{"formula": "CaRh2O4", "sg": "Fd-3m", "case": "+1.5% uniaxial strain along [111]", "xc": "DFT-PBE", "lattice constant a [Å]": 8.992, "density [g/cm³]": 5.663, "mean distance to the nearest neighbour [Å]": 2.111, "shortest distance from Rh to its first shell of neighbours [Å]": 2.087, "longest distance from Rh to its first shell of neighbours [Å]": 2.095, "mean transverse strain [%]": -0.501}
{"formula": "Ni12Lu2P7", "sg": "P-6", "case": "+3% (0001) biaxial strain", "xc": "PET-OMAD-S (machine-learned potential)", "volume [Å³ per atom]": 12.2}